compound	symmetry	system	functional	remark	result
ordered Mo0.25W0.75STe	-	2D form	DFT (r2SCAN)	doubtful	IP 5.88 eV
ordered GaSe0.5S0.5	P3m1	2D form, layer count 1	HSE06@PBE	doubtful	electron affinity χ 3.49 eV
AlBAsSb	R3m	-	hybrid DFT (HSE06)	-	calculated VBM–CBM gap 1.36 eV
ordered Cd0.5Zn0.5O	-	thin film exposing the (11-20) face, slab thickness of about 8 Å, surface indexed in the ordered cell	DFT (LDA)	-	IP 6.08 eV
AgAl	Pm	zinc at the aluminum position (Zn_Al) (site 2 of 4), 1/16 substitution	DFT (PBEsol)	-	substitution energy E_sub 0.07 eV
PdCo2Si6	P-3m1	(10-11) surface, 12.4 Å film	DFT (LDA)	-	surface energy per unit area 1.41 J/m²
chalcopyrite CuGaSe2	I-42d	neutral antisite gallium on the copper sublattice (Ga_Cu), 32-atom simulation cell, with respect to the elemental phases	DFT (PBEsol)	-	formation energy 1.53 eV
rutile VO2	-	(001) slab, slab thickness = 4.2 Å	DFT (r2SCAN)	-	surface energy per unit area 1.79 J/m²
Pt3Se2Te4	Cm	bismuth at the tellurium position (Bi_Te) (site 1 of 4), 4.17% Bi doping	DFT (PBEsol)	-	DOS within ~0.4 eV of E_F 0.345 states/eV per atom
HfSSe	P3m1	sheet, 2 layers	DFT (r2SCAN)	-	calculated minimum direct band gap 1.861 eV
BiTeI	P3m1	sheet, 2 layers	r2SCAN+D3(BJ)	-	cleavage energy 0.26 J/m²
NbSi3C4	P3m1	neutral silicon vacancy defect (v_Si) (site 1 of 3), 32-atom simulation cell, with respect to the elemental phases	MACE-MPA-0 (machine-learned potential)	-	formation energy 6.52 eV